Calculated properties

r²SCAN run on monoclinic Sn₃Si₂Ge₂C₃ [Cm, monoclinic] (remark: doubtful) finished: mixing energy relative to Sn₃Si₄C₃ and Sn₃Ge₄C₃ in the Cm structure = 17.43 meV atom⁻¹